Computed values

Q: What does r2SCAN + a Boltzmann-Landauer line model give for a polycrystalline CsCl-prototype RuAl wire with a 0.5-nm nonconductive liner (aspect ratio of 2, T = 295 K, totally diffuse walls, grain length matching line width) (remark: not checked against measurements; some of the line model's inputs missed their lab checks; the comparison may favor copper; the grain boundaries' resistance may not be converged; a grain boundary is taken without spin, though a magnetic state lies lower; another form of a grain boundary would change it)?
A: The ratio of its resistance to that of a Cu line with a 2 nm liner (10 nm wide trench) is 1.46, the ratio of its resistance to that of a Cu line with a 2 nm liner (20 nm wide trench) is 2.38 and the ratio of its resistance to that of a Cu line with a 2 nm liner (50 nm wide trench) is 3.18.